Q: What does ωB97X-D3(BJ) give for gaseous SiH3Br⁻ (doublet, anion of: bromosilane) (remark: the ion is at best metastable)?
A: The maximum H–Si–H valence angle is 106 degrees.